Computed values

Formula, Space group, measured, Theory, Remark, Formation energy [eV/atom]
cubic Sr2ZrTaO6, "Fm-3m, no. 225", -, SevenNet-l3i5 (machine-learned potential), -, -3.03
monoclinic AlBPSb, "Pm, no. 6", -, MS-B86bl, doubtful: it includes the strain energy of another functional's geometry, 0.02
GeS, Pmma, GeS (Pnma): formation enthalpy = -69 kJ/mol (298 K), rev-vdW-DF2, -, -0.28
tetragonal Ni2SSe, "I-4m2, no. 119", -, PBEsol, -, -0.25
La4Ag3Li, Pmm2, -, PBEsol, doubtful: it relaxed to a cell whose proportions differ from the given one's by over 8%, -0.12
orthorhombic Cs4Ag2AsSb, "Amm2, no. 38", -, HSE06, -, -0.44
Mg2IrZnO6, R3, -, LDA, doubtful: it includes the strain energy of another functional's geometry, -2.06
monoclinic MnPtO4, "C2/m, no. 12", -, r2SCAN+D3(BJ), -, -1.24
Al4GaSb5, I-4, -, r2SCAN, -, -0.25
Ta2ReS6, Cm, -, rVV10, -, -1.05
monoclinic Sr2CdAuZn4, "Pm, no. 6", -, r2SCAN, -, -0.32
tetragonal In2BiP, "P-4m2, no. 115", -, rSCAN, doubtful: it includes the strain energy of another functional's geometry, -0.15